First-principles data

When Ca on Al's site in Ru2Al3 (I4/mmm) (the lowest of the inequivalent sites) is calculated with DFT (r2SCAN), the Bader charge on Ca is 1.16 e, the local magnetic moment on Ca is 0 μ_B, the relaxation volume is 11.3 Å^3, the minimum Ca-Ru distance is 2.75 Å and the minimum Ca-Al distance is 2.83 Å.
When substitutional Ca on the Al site neighboring substitutional C on the Al site (Ca_Al–C_Al) in α-Al2O3 (charge -2, atom: Ca with 6 O at 2.07 to 2.36 Å and 1 C at 2.79 Å, part of the defect) is calculated with DFT (r2SCAN), the ground-state Bader charge of Ca is 1.51 e.